Simulation summary

crystal & space group & theory & result \\
\hline
Co$_6$Ge$_2$C & P4/mmm & r2SCAN meta-GGA & ε$_2$ at 3 eV excluding the intraband (Drude) term 15; ε$_2$ at 5 eV excluding the intraband (Drude) term 11 \\
CuAg$_2$In$_2$ & C2/c & r2SCAN meta-GGA & ε$_2$ at 0.5 eV excluding the intraband (Drude) term 92; ε$_2$ at 0.75 eV excluding the intraband (Drude) term 74; ε$_2$ at 1 eV excluding the intraband (Drude) term 67; ε$_2$ at 1.25 eV excluding the intraband (Drude) term 56; ε$_2$ at 1.5 eV excluding the intraband (Drude) term 46; ε$_2$ at 2 eV excluding the intraband (Drude) term 22 \\
La$_3$WC$_3$ & Cmcm & r2SCAN meta-GGA & ε$_2$ at 0.5 eV excluding the intraband (Drude) term 14; ε$_2$ at 0.75 eV excluding the intraband (Drude) term 13; ε$_2$ at 1 eV excluding the intraband (Drude) term 10; ε$_2$ at 1.25 eV excluding the intraband (Drude) term 13; ε$_2$ at 1.5 eV excluding the intraband (Drude) term 12; ε$_2$ at 2 eV excluding the intraband (Drude) term 14 \\
Ru$_2$MoGa & Fm$\bar{3}$m & r2SCAN meta-GGA & ε$_2$ at 0.5 eV excluding the intraband (Drude) term 33; ε$_2$ at 0.75 eV excluding the intraband (Drude) term 25; ε$_2$ at 1 eV excluding the intraband (Drude) term 34; ε$_2$ at 1.25 eV excluding the intraband (Drude) term 28; ε$_2$ at 1.5 eV excluding the intraband (Drude) term 26; ε$_2$ at 2 eV excluding the intraband (Drude) term 32 \\
Nb$_{14}$RuIr & Cmmm & r2SCAN meta-GGA & ε$_2$ at 3 eV excluding the intraband (Drude) term 17; ε$_2$ at 5 eV excluding the intraband (Drude) term 18 \\
Nb$_3$S$_4$ & P6$_3$/m & r2SCAN meta-GGA & ε$_2$ at 3 eV excluding the intraband (Drude) term 9.1; ε$_2$ at 5 eV excluding the intraband (Drude) term 9.5 \\
RhPt2Al3 & P4/mmm & r2SCAN meta-GGA & ε$_2$ at 3 eV excluding the intraband (Drude) term 9.4; ε$_2$ at 5 eV excluding the intraband (Drude) term 6.8 \\
BiPdTe & P213 & r2SCAN+rVV10 & ε$_2$ at 0.5 eV excluding the intraband (Drude) term 61; ε$_2$ at 0.75 eV excluding the intraband (Drude) term 39; ε$_2$ at 1 eV excluding the intraband (Drude) term 28; ε$_2$ at 1.25 eV excluding the intraband (Drude) term 30; ε$_2$ at 1.5 eV excluding the intraband (Drude) term 29; ε$_2$ at 2 eV excluding the intraband (Drude) term 21 \\
Zr$_3$Ni$_8$Zn & R3m & r2SCAN meta-GGA & ε$_2$ at 0.5 eV excluding the intraband (Drude) term 103; ε$_2$ at 0.75 eV excluding the intraband (Drude) term 61; ε$_2$ at 1 eV excluding the intraband (Drude) term 51; ε$_2$ at 1.25 eV excluding the intraband (Drude) term 51; ε$_2$ at 1.5 eV excluding the intraband (Drude) term 44; ε$_2$ at 2 eV excluding the intraband (Drude) term 23 \\
Pd$_2$RhTe$_2$ & Ibam & r2SCAN meta-GGA & ε$_2$ at 3 eV excluding the intraband (Drude) term 12; ε$_2$ at 5 eV excluding the intraband (Drude) term 6.4 \\
Ca$_3$RuGa$_3$ & C2/m & r2SCAN meta-GGA & ε$_2$ at 3 eV excluding the intraband (Drude) term 8.2; ε$_2$ at 5 eV excluding the intraband (Drude) term 5.2 \\
Sr$_3$Pt$_2$Ge$_4$ & C2/m & r2SCAN meta-GGA & ε$_2$ at 0.5 eV excluding the intraband (Drude) term 41; ε$_2$ at 0.75 eV excluding the intraband (Drude) term 27; ε$_2$ at 1 eV excluding the intraband (Drude) term 12; ε$_2$ at 1.25 eV excluding the intraband (Drude) term 10; ε$_2$ at 1.5 eV excluding the intraband (Drude) term 10; ε$_2$ at 2 eV excluding the intraband (Drude) term 13 \\
HfTiCu$_2$Si$_4$ & P4mm & r2SCAN meta-GGA & ε$_2$ at 3 eV excluding the intraband (Drude) term 17; ε$_2$ at 5 eV excluding the intraband (Drude) term 13 \\
La$_2$AgAl & Pmm2 & r2SCAN meta-GGA & ε$_2$ at 0.5 eV excluding the intraband (Drude) term 72; ε$_2$ at 0.75 eV excluding the intraband (Drude) term 54; ε$_2$ at 1 eV excluding the intraband (Drude) term 37; ε$_2$ at 1.25 eV excluding the intraband (Drude) term 35; ε$_2$ at 1.5 eV excluding the intraband (Drude) term 32; ε$_2$ at 2 eV excluding the intraband (Drude) term 22 \\
CaAuGaAl & Cmc21 & r2SCAN meta-GGA & ε$_2$ at 3 eV excluding the intraband (Drude) term 16; ε$_2$ at 5 eV excluding the intraband (Drude) term 5.0 \\
SrCuGa$_2$Si & Imm2 & r2SCAN meta-GGA & ε$_2$ at 0.5 eV excluding the intraband (Drude) term 29; ε$_2$ at 0.75 eV excluding the intraband (Drude) term 28; ε$_2$ at 1 eV excluding the intraband (Drude) term 18; ε$_2$ at 1.25 eV excluding the intraband (Drude) term 15; ε$_2$ at 1.5 eV excluding the intraband (Drude) term 17; ε$_2$ at 2 eV excluding the intraband (Drude) term 17 \\
CaY$_2$Ag$_6$ & P6/mmm & r2SCAN meta-GGA & ε$_2$ at 3 eV excluding the intraband (Drude) term 4.5; ε$_2$ at 5 eV excluding the intraband (Drude) term 5.1 \\
LaMgRhSn$_2$ & P4/nmm & r2SCAN meta-GGA & ε$_2$ at 3 eV excluding the intraband (Drude) term 11; ε$_2$ at 5 eV excluding the intraband (Drude) term 6.9 \\
Pd6Sn2Se & P-62m & r2SCAN meta-GGA & ε$_2$ at 3 eV excluding the intraband (Drude) term 10; ε$_2$ at 5 eV excluding the intraband (Drude) term 5.8 \\
NdAuPb & P63/mmc & r2SCAN meta-GGA & ε$_2$ at 3 eV excluding the intraband (Drude) term 14; ε$_2$ at 5 eV excluding the intraband (Drude) term 8.8 \\
Mg$_2$IrIn$_3$ & P6$_3$/mmc & r2SCAN meta-GGA & ε$_2$ at 0.5 eV excluding the intraband (Drude) term 80; ε$_2$ at 0.75 eV excluding the intraband (Drude) term 39; ε$_2$ at 1 eV excluding the intraband (Drude) term 26; ε$_2$ at 1.25 eV excluding the intraband (Drude) term 20; ε$_2$ at 1.5 eV excluding the intraband (Drude) term 23; ε$_2$ at 2 eV excluding the intraband (Drude) term 22 \\
LaSc5In4 & P4/mmm & r2SCAN meta-GGA & ε$_2$ at 3 eV excluding the intraband (Drude) term 13; ε$_2$ at 5 eV excluding the intraband (Drude) term 9.2 \\
LaY$_3$Al$_2$ & Pmc2$_1$ & r2SCAN meta-GGA & ε$_2$ at 3 eV excluding the intraband (Drude) term 12; ε$_2$ at 5 eV excluding the intraband (Drude) term 5.1 \\
Gd$_5$Mg$_3$ & P4/mmm & r2SCAN meta-GGA & ε$_2$ at 3 eV excluding the intraband (Drude) term 9.0; ε$_2$ at 5 eV excluding the intraband (Drude) term 4.6 \\